Q: What does LAK on r2SCAN geometries give for a Zn atom (with a share of the trapped electrons; neighbours O at 2.00, 2.02 and 2.03 Å; nearest metal In at 2.58 Å; 2.36 Å from the defect) at interstitial H (charge -1; as a hydroxyl; nearest metals Zn at 2.4 Å, Ga at 2.4 Å, Zn at 2.4 Å, Zn at 2.7 Å and Ga at 3.1 Å) in amorphous In-Ga-Zn oxide (In:Ga:Zn = 2:1:3) (remark: such values missed their lab check; a learned potential made the glass; it may ionize in a larger cell; metals trap two of the electrons, and in HSE06 such forms are almost never as stable as charge +1)?
A: The quadrupole coupling C_Q of ⁶⁷Zn is 31.4 MHz and the field-gradient asymmetry η is 0.07.

Q: What does LAK on r2SCAN geometries give for a Zn atom (bonded to 4 O; 3.03 Å from the defect) at an O vacancy with one H 2.2 Å away (charge -1; as H on metal; the missing O was bonded to 1 Ga and 3 Zn; the metals nearest to the vacant site are Ga at 1.5 Å, Zn at 1.7 Å, Zn at 1.8 Å, Zn at 2.0 Å and Ga at 3.3 Å) in a-Ga-Zn-O (cation ratio Ga:Zn = 1:1) (remark: such values missed their lab check; a learned potential made the glass; metals trap two of the electrons; the sign means little, as η is near 1)?
A: The quadrupole coupling C_Q of ⁶⁷Zn is -23.3 MHz.

Q: What does DFT (r2SCAN) give for a Zn atom (bonded to 4 O; 3.66 Å from the defect) at interstitial H (charge -1; as H on metal; nearest metals Zn at 1.6 Å, Ga at 1.7 Å, Ga at 3.5 Å, In at 3.5 Å and In at 3.6 Å) in a-InGaZnO (In:Ga:Zn = 1:1:2) (remark: such values missed their lab check; a learned potential made the glass; usually not the lowest form at this charge)?
A: The quadrupole coupling C_Q of ⁶⁷Zn is 37.0 MHz and the field-gradient asymmetry η is 0.81.

Task: estimate the LAK on r2SCAN geometries result for a Zn atom (bonded to 5 O; 3.31 Å from the defect) at an O vacancy holding one H (charge -1; as H on metal; the missing O was bonded to 1 In, 1 Ga and 1 Zn; nearest metals Zn at 1.5 Å, In at 2.1 Å, Ga at 2.5 Å, Zn at 3.3 Å and Zn at 3.4 Å) in amorphous In-Ga-Zn oxide (In:Ga:Zn = 5:1:3) (remark: such values missed their lab check; a learned potential made the glass; it may ionize in a larger cell; metals trap two of the electrons, and in HSE06 such forms are almost never as stable as charge +1).
Answer: quadrupole coupling C_Q of ⁶⁷Zn 18.6 MHz

Q: What does DFT (r2SCAN) give for a Zn atom (bonded to 4 O; 2.85 Å from the defect) at interstitial H (charge -1; as H on metal; nearest metals Zn at 1.7 Å, In at 1.9 Å, In at 2.8 Å, Zn at 2.8 Å and Zn at 2.9 Å) in amorphous In-Zn oxide (In:Zn = 1:5) (remark: such values missed their lab check; a learned potential made the glass; usually not the lowest form at this charge)?
A: The quadrupole coupling C_Q of ⁶⁷Zn is -19.8 MHz and the field-gradient asymmetry η is 0.85.

Task: estimate the DFT (r2SCAN) result for a Zn atom (bonded to 4 O; 3.47 Å from the defect) at an O vacancy holding one H (charge -1; as H on metal; the missing O was bonded to 2 Ga and 2 Zn; nearest metals Zn at 1.8 Å, Zn at 2.2 Å, Ga at 2.7 Å, Ga at 3.1 Å and Ga at 3.4 Å) in amorphous In-Ga-Zn oxide (In:Ga:Zn = 1:3:6) (remark: such values missed their lab check; a learned potential made the glass; it may ionize in a larger cell; metals trap two of the electrons, and in HSE06 such forms are almost never as stable as charge +1).
Answer: quadrupole coupling C_Q of ⁶⁷Zn -19.3 MHz and field-gradient asymmetry η 0.46

Task: estimate the HSE06 on r2SCAN geometries result for a Zn atom (bonded to 4 O; 3.57 Å from the defect) at an O vacancy (charge 0; the missing O was bonded to 2 Ga and 1 Zn; nearest metals Ga at 1.4 Å, Ga at 1.5 Å, Zn at 2.1 Å, Zn at 3.1 Å and Ga at 3.1 Å) in amorphous Ga-Zn oxide (Ga:Zn = 2:1) (remark: such values missed their lab check; a learned potential made the glass).
Answer: quadrupole coupling C_Q of ⁶⁷Zn -23.5 MHz

Task: estimate the LAK on r2SCAN geometries result for a Zn atom (neighbours O at 1.96, 1.97 and 2.15 Å; H at 1.65 Å; nearest metal Zn at 2.80 Å; 1.65 Å from the defect) at an O vacancy holding one H (charge -1; as H on metal; the missing O was bonded to 4 Zn; nearest metals Zn at 1.6 Å, Zn at 1.8 Å, Zn at 2.1 Å, Zn at 2.3 Å and Zn at 3.1 Å) in a-Ga-Zn-O (cation ratio Ga:Zn = 1:5) (remark: such values missed their lab check; a learned potential made the glass; it may ionize in a larger cell; metals trap two of the electrons, and in HSE06 such forms are almost never as stable as charge +1).
Answer: quadrupole coupling C_Q of ⁶⁷Zn 25.5 MHz and field-gradient asymmetry η 0.71

Q: What does r2SCAN with semicore states give for a Zn atom (bonded to 4 O at 1.91 to 2.10 Å) in a-In-Zn-O (cation ratio In:Zn = 1:2) (pristine, quenched model 4) (remark: such values missed their lab check; a learned potential made the glass)?
A: The quadrupole coupling C_Q of ⁶⁷Zn is 22.6 MHz.

Q: What does DFT (r2SCAN) give for a Zn atom (bonded to 4 O; to 3 O without the defect; 2.72 Å from the defect) at an O vacancy holding two H (charge +2; as one H on metal and a hydroxyl; the missing O was bonded to 2 Ga and 1 Zn; nearest metals Ga at 1.7 Å, Zn at 2.1 Å, Ga at 2.9 Å, Ga at 3.1 Å and Zn at 3.3 Å) in a-InGaZnO (In:Ga:Zn = 1:2:1) (remark: such values missed their lab check; a learned potential made the glass; includes a lasting rearrangement of the glass)?
A: The quadrupole coupling C_Q of ⁶⁷Zn is 36.2 MHz and the field-gradient asymmetry η is 0.48.

Task: estimate the HSE06 on r2SCAN geometries result for a Zn atom (bonded to 4 O; 3.00 Å from the defect) at an O vacancy (charge +2; the missing O was bonded to 1 Ga and 2 Zn; nearest metals Ga at 1.9 Å, Zn at 2.6 Å, Zn at 3.0 Å, Ga at 3.0 Å and Zn at 3.6 Å) in a-Ga-Zn-O (cation ratio Ga:Zn = 1:2) (remark: such values missed their lab check; a learned potential made the glass).
Answer: quadrupole coupling C_Q of ⁶⁷Zn 25.4 MHz

Task: estimate the LAK on r2SCAN geometries result for a Zn atom (bonded to 5 O at 1.94 to 2.44 Å) in amorphous In-Zn oxide (In:Zn = 1:3) (defect-free, quenched sample 7) (remark: such values missed their lab check; a learned potential made the glass).
Answer: quadrupole coupling C_Q of ⁶⁷Zn 24.1 MHz

Q: What does LAK on r2SCAN geometries give for a Zn atom (bonded to 4 O; 3.83 Å from the defect) at interstitial H (charge -1; as a hydroxyl; nearest metals Zn at 2.6 Å, Zn at 2.6 Å, In at 2.7 Å, In at 2.7 Å and Zn at 3.0 Å) in a-In-Zn-O (cation ratio In:Zn = 1:1) (remark: such values missed their lab check; a learned potential made the glass; it may ionize in a larger cell; metals trap two of the electrons, and in HSE06 such forms are almost never as stable as charge +1; includes a lasting rearrangement of the glass)?
A: The quadrupole coupling C_Q of ⁶⁷Zn is -17.7 MHz.

Task: estimate the LAK on r2SCAN geometries result for a Zn atom (bonded to 4 O; 3.63 Å from the defect) at interstitial H (charge -1; as a hydroxyl; nearest metals Zn at 2.5 Å, In at 2.8 Å, In at 3.0 Å, In at 3.1 Å and Zn at 3.2 Å) in a-InGaZnO (In:Ga:Zn = 2:1:2) (remark: such values missed their lab check; a learned potential made the glass; metals trap two of the electrons, and in HSE06 such forms are almost never as stable as charge +1).
Answer: quadrupole coupling C_Q of ⁶⁷Zn -16.9 MHz

Task: estimate the LAK on r2SCAN geometries result for a Zn atom (bonded to 4 O; 3.44 Å from the defect) at an O vacancy with one H 2.2 Å away (charge -1; as H on metal; the missing O was bonded to 2 Ga and 1 Zn; the metals nearest to the vacant site are Ga at 1.6 Å, Ga at 1.6 Å, Zn at 2.1 Å, Ga at 3.2 Å and Zn at 3.4 Å) in non-crystalline InGaZnO4 formed by cooling at 3 kelvin per picosecond (remark: such values missed their lab check; a learned potential made the glass; metals trap two of the electrons, and in HSE06 such forms are almost never as stable as charge +1).
Answer: quadrupole coupling C_Q of ⁶⁷Zn -18.7 MHz

Task: estimate the HSE06 on r2SCAN geometries result for a Zn atom (bonded to 4 O; 3.85 Å from the defect) at an O vacancy (charge 0; the missing O was bonded to 3 In; nearest metals In at 1.7 Å, In at 2.1 Å, In at 3.4 Å, In at 3.6 Å and In at 3.8 Å) in a-In-Zn-O (cation ratio In:Zn = 2:1) (remark: such values missed their lab check; a learned potential made the glass; it may ionize in a larger cell).
Answer: quadrupole coupling C_Q of ⁶⁷Zn 23.9 MHz

Q: What does r2SCAN with semicore states give for a Zn atom (bonded to 4 O at 1.92 to 2.07 Å) in a-InGaZnO (In:Ga:Zn = 4:1:1) (pristine, quenched model 7) (remark: such values missed their lab check; a learned potential made the glass)?
A: The quadrupole coupling C_Q of ⁶⁷Zn is 19.7 MHz.

Q: What does HSE06 on r2SCAN geometries give for a Zn atom (bonded to 4 O; 3.88 Å from the defect) at an O vacancy with one H 2.1 Å away (charge -1; as H on metal; the missing O was bonded to 2 In and 1 Ga; the metals nearest to the vacant site are Ga at 1.5 Å, In at 1.7 Å, In at 2.3 Å, Ga at 3.8 Å and In at 3.9 Å) in a-InGaZnO (In:Ga:Zn = 2:1:1) (remark: such values missed their lab check; a learned potential made the glass; metals trap two of the electrons, and in HSE06 such forms are almost never as stable as charge +1)?
A: The quadrupole coupling C_Q of ⁶⁷Zn is 15.4 MHz.